First-principles data

- Ge3Si3N8 (Pm), ε_[001] = -3%, uniaxial: DFT-PBEsol (remark: doubtful) strain energy 7.817 meV/atom